Q: What does DFT (r2SCAN) give for MgTi4O8 (I-4m2)?
A: The cell length a is 5.954 angstrom and the lattice parameter c is 8.420 angstrom.